| Formula | Case | Theory | Remark | Result |
|---|---|---|---|---|
| bare alpha-Al₂O₃ (0001) | surface Al atom (bonded to 3 O, and to Cl of the adsorbate; 0.3 Å above the adsorbate-free surface's top heavy atom; one of 3 alike) beside reacted SnCl4 (split into Cl3Sn (on Al and O) and Cl (on Al)), surface concentration Γ = 0.73 nm⁻² | r2SCAN ΔSCF on r2SCAN+rVV10 geometries | its lab check passed, but had no case like this; its calibration, in a metal, may not carry over; other products may be lower | BE(Al 2p3/2) relative to E_vac of the surface prior to adsorption (single-line experimental calibration) 79.49 eV |
| amorphous MoO₃ with 4.1 OH/nm² (model of the native oxide on Mo) | reaction SiMe3(NMe2) → SiMe3* + NMe2* (SiMe3(NMe2) = (dimethylamino)trimethylsilane), surface cell area 1.46 nm² | r2SCAN+rVV10 | this method missed its lab check on barriers; one patch of a glass that a learned potential made | apparent barrier (transition state vs. separated reactants) 0.18 eV |
| Ti-doped monoclinic Hf₀.₅Zr₀.₅O₂ (P21/c) with 6.25% of cation sites substituted | lattice-matched to the polar phase's (111) plane under +1% biaxial strain, own minimum-energy orientation, cation disorder from a single Hf₁₅Zr₁₅Ti₂O₆₄ SQS | HSE06 on r2SCAN+rVV10 geometries | not checked against measurements | energy difference from the polar Pca2_1 film, E − E_film(Pca2_1) 28.2 meV per formula unit |
| ThSi2-type barium digermanide | DFT-r2SCAN optimised crystal structure | PBEsol + Boltzmann transport with a constant mean free path | not checked against measurements | transverse ordinary magnetoresistance Δρ/ρ0 (three-axis mean, B × mean free path = 100 T·nm) 3.7 %; transverse ordinary magnetoresistance Δρ/ρ0 (three-axis mean, B × mean free path = 1000 T·nm) 82 %; longitudinal orbital MR (three-axis average, field × mean free path = 100 T nm) 2.0 %; longitudinal orbital MR (three-axis average, field × mean free path = 1000 T nm) 32 % |
| the gas-phase reaction Ru(tmm)(CO)2 + Si(OH)(NH2)3 → RuH(OSi(NH2)3)(tmm)(CO)2 | second reactant: a molecular model of a silanol on nitride; surface modeled: silicon nitride; tmm: trimethylenemethane | PBE0-D3(BJ)//ωB97X-D3(BJ) | not checked against measurements | activation enthalpy ΔH‡ at 298 K for the triplet pathway from isolated reactants 184.7 kJ mol⁻¹ |
| β-trisilicon tetranitride | Si-site Fe, charge -2, spin 2, about Cs symmetry, nucleus: Si with 4 N at 1.65 to 1.75 Å, 3.08 Å from the atom with the most spin | hybrid DFT (HSE06) | the isotropic part lacks core polarization | smallest-magnitude principal value of the ²⁹Si hyperfine tensor -0.38 MHz; ²⁹Si hyperfine parameter A2 (principal values ordered by magnitude) -0.48 MHz; silicon-29 hyperfine interaction along the principal axis of strongest coupling -1.63 MHz |
| loss of one Cl atom from adsorbed SiCl₄ to the surface, forming SiCl₃* and Cl*, on Si-terminated TiSi₂ (C54) (111) | - | rev-vdW-DF2 | not checked against measurements | reaction energy E_rxn, non-interacting separate adsorbates -0.74 eV |
| H interstitial in amorphous In-Ga-Zn-O (In:Ga:Zn = 1:4:1) | total charge -1, r(H–Zn) = 1.58 Å, r(H–Ga) = 1.79 Å, r(H···O) = 2.38 Å to the nearest O | DFT (r2SCAN) | a learned potential made the glass; this method's wavenumbers just missed their lab check | highest harmonic vibrational frequency of H 1756 cm^-1; Bader charge on H -0.43 e |
| unsupported (001) thin film of I41/amd anatase TiO₂ with a thickness of 10 metal-atom layers | adsorbate-free | r2SCAN+rVV10 | this method missed its lab check | relative change in interlayer spacing from the bulk value for cation layers 1 and 2 (layer 1 at the surface, mean of the two faces) -2.8 %; relative change in interlayer spacing from the bulk value for cation layers 2 and 3 (layer 1 at the surface, mean of the two faces) 0.3 %; relative change in interlayer spacing from the bulk value for cation layers 3 and 4 (layer 1 at the surface, mean of the two faces) -0.1 %; relative change in interlayer spacing from the bulk value for cation layers 4 and 5 (layer 1 at the surface, mean of the two faces) -0.2 %; relative change in interlayer spacing from the bulk value for cation layers 5 and 6 (layer 1 at the surface, mean of the two faces) -0.1 % |
| bare Cu(111) slab | reaction [C4H6O2]H* + RuO4 → [C4H6O2]ORuO2(OH)* at a full inhibitor layer of butanoic acid (bound by nPrCOOH → C4H7O2* + ½ H2; 6.1 per nm²), surface cell area 1.48 nm² | optB88-vdW//r2SCAN+rVV10 | not checked against measurements; an unconfirmed saddle | apparent barrier (transition state vs. separated reactants) 0.60 eV |
| the reaction cyclo[CH(O)CHCH2CH2CHCH]* → chd* + O* on Rh(211) | chd: 1,3-cyclohexadiene | harmonic transition-state theory on RPBE//rev-vdW-DF2 | - | log10 k_fwd (s⁻¹) at 200 °C 7.3; log10 k_fwd (s⁻¹) at 300 °C 8.3; log10 k_fwd (s⁻¹) at 400 °C 9.0; log10 of the reverse rate constant in s⁻¹ at 300 °C, per site at unit coverages -6.8 |
| amorphous In-Ga-Zn oxide (In:Ga:Zn = 2:1:1) | Zn atom (neighbours O at 1.92 and 1.93 Å; H at 1.64 and 1.65 Å; nearest metal In at 2.85 Å; 1.54 Å from the defect) at an O vacancy holding two H (charge 0; as two H on metals; the missing O was bonded to 1 In, 1 Ga and 1 Zn; nearest metals Zn at 1.5 Å, Ga at 2.0 Å, In at 2.2 Å, Ga at 2.8 Å and Zn at 3.7 Å) | DFT (r2SCAN) | not checked against measurements; a learned potential made the glass; with the core hole its sign may differ | initial-state Zn 1s core-level shift (CLS) from the mean Zn binding energy in the defect-free film 0.97 eV; Zn 1s binding energy shift in the initial-state approximation, relative to the same atom without the defect 0.92 eV |
| Ni-doped Ag Σ5 (210)[001] symmetric tilt grain boundary (fcc) | one impurity atom per 0.75 nm² | DFT (r2SCAN) | only its sign was checked against measurements | ΔW_sep per solute atom (Rice-Wang), solute at the most stable site of either fracture surface, negative for embrittlement 0.20 eV; ΔW_sep per unit area with the solute on its preferred fracture surface, at the most stable site 0.04 J/m^2 |
| amorphous In-Ga-Zn-O (In:Ga:Zn = 1:1:4) | O atom (bonded to 2 In and 1 Ga; 3.12 Å from the defect) at interstitial H (charge -1; as H on metal; nearest metals Ga at 1.6 Å, In at 2.2 Å, Zn at 2.5 Å, In at 3.4 Å and Ga at 3.5 Å) | DFT (r2SCAN) | not checked against measurements; a learned potential made the glass; usually not the lowest form at this charge; includes a lasting rearrangement of the glass; without the cell's charged background, about 0.2 eV higher per unit of positive charge; with the core hole its sign may differ | initial-state O 1s core-level shift (CLS) from the mean O binding energy in the defect-free film 0.09 eV; O 1s binding energy shift in the initial-state approximation, relative to the same atom without the defect 0.42 eV |
| amorphous SiO2 with 4.1 OH per nm² | inhibitor layer of benzotriazole (bound by benzotriazole + OH* → C6H4N3* + H2O), 1.45 nm² cell | optB88-vdW//r2SCAN+rVV10 | r2SCAN+rVV10 missed its lab check on layers' densities and losses; one patch of a glass that a learned potential made; the full layer is unfavourable at 200 °C and 100 Pa; the slab has a lower form | differential reaction energy per molecule between coverages of 1.4 and 2.1 nm⁻² 0.36 eV; differential reaction energy per molecule between coverages of 2.1 and 2.8 nm⁻² 0.58 eV |
| amorphous InGaZnO4 of low density (5.24 g/cm³) | O atom (bonded to 1 In and 2 Ga; 2.84 Å from the defect) at an O vacancy (charge 0; the missing O was bonded to 2 Ga and 2 Zn; nearest metals Ga at 1.5 Å, Ga at 1.6 Å, Zn at 2.5 Å, Zn at 3.3 Å and Zn at 3.6 Å) | DFT (r2SCAN) | such values missed their lab check; a learned potential made the glass | ¹⁷O quadrupolar coupling constant C_Q 4.79 MHz; asymmetry parameter of the nuclear quadrupole interaction 0.43 |